Computed values

crystal  symmetry  case  theory  remark  result
amorphous Al2O3 surface with an OH density of 7.2 nm⁻²  -  reaction O-H* + MoCl5 → O-MoCl4* + HCl at a full inhibitor layer of pyrrole (bound by pyrrole + OH* → C4H4N* + H2O; 2.7 per nm²), less one molecule per cell,, 1.11 nm² cell  optB88-vdW//r2SCAN+rVV10  not checked against measurements; one patch of a glass that a learned potential made; the slab has a lower form  reaction energy (from the separated reactants to the adsorbed products) -1.53 eV
CH3N(ads) → CH2N(ads) + H(ads) on Al-terminated RuAl(100)  -  -  r2SCAN+rVV10//rev-vdW-DF2  not checked against measurements  reaction energy (each species adsorbed separately) 0.51 eV
otherwise H-covered 4H-SiC(000-1)  -  reaction SiH2Cl* + H* → SiH2* + HCl(g) (elimination from an adsorbed fragment; the group's Cl leaves with the other site's H, and its Si atom bonds to that site) at two neighbouring top atoms (C-SiH2Cl and C-H), 0.98 nm² cell  transition-state theory on HSE06-D3(BJ)//r2SCAN+rVV10 with a ωB97M-V cluster correction  not checked against measurements  log10 of the rate constant of crossing the barrier in s⁻¹ (1100 °C) 2.3; log10 of the rate constant of crossing the barrier in s⁻¹ (1350 °C) 4.0; log10 of the rate constant of crossing the barrier in s⁻¹ (1600 °C) 5.2
B-Nb2O5  C2/c, No. 15  Zn interstitial defect, with the pure elements as reservoirs  rev-vdW-DF2 with HSE06 band edges  a lower state may be missing; not checked against measurements  formation energy with Fermi level in mid gap -1.99 eV; most stable charge with Fermi level in mid gap 2 e
Σ5 (310)[001] symmetric tilt grain boundary in bcc Mo  -  pulled along its normal at 0 K with the lateral lattice held, 26-site bicrystal 3.2 Å across at its narrowest with boundaries 13 Å apart, 450 eV cutoff, strain counted from the clean bicrystal's length, tension positive  RPBE  -  normal stress (at 0% strain) -0.6 GPa; normal stress (at 3% strain) 9.7 GPa; normal stress (at 6% strain) 18.0 GPa; normal stress (at 9% strain) 24.1 GPa; normal stress (at 12% strain) 28.6 GPa; normal stress (at 13.5% strain) 30.1 GPa
hexagonal Al1 N1  P6_3mc, No. 186  wurtzite structure, in tension along [2-1-10], other stresses relaxed  r2SCAN meta-GGA  -  strain energy (at 15% tensile strain) 187.9 meV/atom; strain energy (at 16.5% tensile strain) 218.5 meV/atom; strain energy (at 17% tensile strain) 230.6 meV/atom; strain energy (at 17.5% tensile strain) 240.5 meV/atom; strain energy (at 17.8% tensile strain) 247.0 meV/atom
vacuum-separated ZrO2 (110) slab containing 8 cation layers and constructed from the monoclinic structure (space group P21/c)  -  with 3 HCl taken up on each face per 39 Å² cell  r2SCAN+rVV10  not checked against measurements  effective coordination number in cation layer 1 (counted from the surface, mean of both faces) 6.5; effective coordination number in cation layer 2 (counted from the surface, mean of both faces) 6.7; effective coordination number in cation layer 3 (counted from the surface, mean of both faces) 6.7; effective coordination number in cation layer 4 (counted from the surface, mean of both faces) 6.7
the gas-phase dissociation ZrCpH3 → ZrH3 + Cp  -  -  B2GP-PLYP-D3(BJ)//ωB97X-D3(BJ)  not checked against measurements  bond dissociation energy at 0 K 4.86 eV